First-principles data

A Ga atom (bonded to 4 O; 2.79 Å from the defect) at interstitial H (charge -1; as a hydroxyl; nearest metals Zn at 2.4 Å, Zn at 2.5 Å, Zn at 2.6 Å, In at 2.6 Å and Ga at 2.8 Å) in amorphous-phase InGaZnO4 was studied in r2SCAN meta-GGA (remark: such values missed their lab check; a learned potential made the glass; it may ionize in a larger cell; metals trap two of the electrons, and in HSE06 such forms are almost never as stable as charge +1), where its ⁷¹Ga NMR quadrupolar coupling parameter C_Q equals 14.0 MHz and its electric-field-gradient (EFG) asymmetry η equals 0.74. Within LAK on r²SCAN geometries, a Ga atom (with a share of the trapped electrons; neighbours O at 1.83, 1.97 and 2.02 Å; nearest metal In at 2.64 Å; 2.2 Å from the defect) at an O vacancy holding one H (charge -1; as H on metal; the missing O was bonded to 1 In and 3 Ga; nearest metals Ga at 1.8 Å, Ga at 2.2 Å, In at 2.2 Å, Ga at 2.4 Å and Ga at 3.0 Å) in amorphous InGaZnO_x (In/Ga/Zn molar ratio 1/3/2) (remark: such values missed their lab check; a learned potential made the glass; metals trap two of the electrons, and in HSE06 such forms are almost never as stable as charge +1; includes a lasting rearrangement of the glass) is found to have a ⁷¹Ga NMR quadrupolar coupling parameter C_Q of -33.0 MHz and an electric-field-gradient (EFG) asymmetry η of 0.37. Within HSE06 on r²SCAN geometries, a Ga atom (with a share of the trapped electrons; neighbours O at 1.83, 1.90 and 1.95 Å; nearest metal Zn at 2.44 Å; 2.75 Å from the defect) at an O vacancy holding one H (charge -1; as H on metal; the missing O was bonded to 2 Ga and 1 Zn; nearest metals Ga at 1.8 Å, Zn at 1.9 Å, Ga at 2.7 Å, Ga at 3.1 Å and Ga at 3.4 Å) in amorphous InGaZnO_x (In/Ga/Zn molar ratio 1/1/4) (remark: such values missed their lab check; a learned potential made the glass; it may ionize in a larger cell; metals trap two of the electrons, and in HSE06 such forms are almost never as stable as charge +1) is found to have a ⁷¹Ga NMR quadrupolar coupling parameter C_Q of -19.7 MHz and an electric-field-gradient (EFG) asymmetry η of 0.53. Within r2SCAN meta-GGA, a Ga atom (bonded to 5 O; 2.53 Å from the defect) at an O vacancy holding one H (charge +1; as H on metal; the missing O was bonded to 3 Ga; nearest metals Ga at 1.7 Å, Ga at 2.5 Å, Ga at 2.6 Å, Ga at 3.6 Å and Ga at 3.6 Å) in amorphous Ga2O3 (remark: such values missed their lab check; a learned potential made the glass; includes a lasting rearrangement of the glass) is found to have a ⁷¹Ga NMR quadrupolar coupling parameter C_Q of 24.7 MHz and an electric-field-gradient (EFG) asymmetry η of 0.14. A Ga atom (bonded to 5 O; 1.98 Å from the defect) at an O vacancy (charge +2; the missing O was bonded to 3 Ga; nearest metals Ga at 2.0 Å, Ga at 2.1 Å, Ga at 2.5 Å, In at 3.0 Å and Ga at 3.3 Å) in amorphous InGaO_x (In/Ga = 1/5) was studied in r2SCAN meta-GGA (remark: such values missed their lab check; a learned potential made the glass), where its ⁷¹Ga NMR quadrupolar coupling parameter C_Q equals -24.1 MHz and its electric-field-gradient (EFG) asymmetry η equals 0.35. A Ga atom (with a share of the trapped electrons; neighbours O at 1.86, 1.89 and 1.90 Å; nearest metal In at 2.59 Å; 2.46 Å from the defect) at interstitial H (charge -1; as a hydroxyl; nearest metals Ga at 2.5 Å, In at 2.6 Å, In at 2.9 Å, Ga at 3.0 Å and In at 3.1 Å) in amorphous InGaO_x (In/Ga = 3/1) was studied in r2SCAN meta-GGA (remark: such values missed their lab check; a learned potential made the glass; metals trap two of the electrons, and in HSE06 such forms are almost never as stable as charge +1), where its ⁷¹Ga NMR quadrupolar coupling parameter C_Q equals -14.3 MHz and its electric-field-gradient (EFG) asymmetry η equals 0.63. A Ga atom (bonded to 4 O at 1.85 to 1.91 Å) in amorphous InGaZnO_x (In/Ga/Zn molar ratio 4/1/1) (quenched structure 2, no defects) was studied in r2SCAN meta-GGA (remark: such values missed their lab check; a learned potential made the glass), where its ⁷¹Ga NMR quadrupolar coupling parameter C_Q equals 31.5 MHz and its electric-field-gradient (EFG) asymmetry η equals 0.20. A Ga atom (bonded to 4 O; 2.39 Å from the defect) at interstitial H (charge -1; as a hydroxyl; nearest metals Ga at 2.4 Å, In at 2.8 Å, In at 3.0 Å, In at 3.1 Å and In at 3.1 Å) in amorphous InGaZnO_x (In/Ga/Zn molar ratio 10/1/1) was studied in LAK on r²SCAN geometries (remark: such values missed their lab check; a learned potential made the glass; metals trap two of the electrons, and in HSE06 such forms are almost never as stable as charge +1; includes a lasting rearrangement of the glass), where its ⁷¹Ga NMR quadrupolar coupling parameter C_Q equals 12.2 MHz. A Ga atom (neighbours O at 1.84, 1.85 and 1.87 Å; H at 1.56 Å; nearest metal Ga at 2.96 Å; 1.56 Å from the defect) at an O vacancy holding two H (charge 0; as two H on metals; the missing O was bonded to 4 Ga; nearest metals Ga at 1.6 Å, Ga at 2.1 Å, Ga at 2.3 Å, Ga at 2.3 Å and Ga at 3.2 Å) in amorphous InGaO_x (In/Ga = 1/2) was studied in r2SCAN meta-GGA (remark: such values missed their lab check; a learned potential made the glass), where its ⁷¹Ga NMR quadrupolar coupling parameter C_Q equals -16.3 MHz and its electric-field-gradient (EFG) asymmetry η equals 0.44. A Ga atom (bonded to 4 O; 3.41 Å from the defect) at an O vacancy holding two H (charge 0; as two H on metals; the missing O was bonded to 2 Ga and 2 Zn; nearest metals Ga at 1.9 Å, Zn at 2.3 Å, Zn at 2.7 Å, Zn at 3.0 Å and Ga at 3.0 Å) in amorphous GaZnO_x (Ga/Zn = 1/1) was studied in HSE06 on r²SCAN geometries (remark: such values missed their lab check; a learned potential made the glass), where its ⁷¹Ga NMR quadrupolar coupling parameter C_Q equals 20.0 MHz. Within LAK on r²SCAN geometries, a Ga atom (with a share of the trapped electrons; neighbours O at 1.88, 1.92 and 1.98 Å; nearest metal In at 2.69 Å; 1.51 Å from the defect) at an O vacancy (charge 0; the missing O was bonded to 1 In, 1 Ga and 1 Zn; nearest metals Ga at 1.5 Å, In at 1.9 Å, Zn at 2.5 Å, Ga at 3.4 Å and Zn at 3.5 Å) in amorphous InGaZnO_x (In/Ga/Zn molar ratio 2/1/1) (remark: such values missed their lab check; a learned potential made the glass) is found to have a ⁷¹Ga NMR quadrupolar coupling parameter C_Q of -22.2 MHz and an electric-field-gradient (EFG) asymmetry η of 0.83. A Ga atom (bonded to 4 O; 3.86 Å from the defect) at an O vacancy (charge +2; the missing O was bonded to 4 In; nearest metals In at 2.4 Å, Ga at 2.4 Å, In at 2.6 Å, In at 2.7 Å and In at 2.7 Å) in amorphous InGaZnO_x (In/Ga/Zn molar ratio 3/1/1) was studied in HSE06 on r²SCAN geometries (remark: such values missed their lab check; a learned potential made the glass; the structure isn't a minimum in HSE06), where its ⁷¹Ga NMR quadrupolar coupling parameter C_Q equals 18.2 MHz.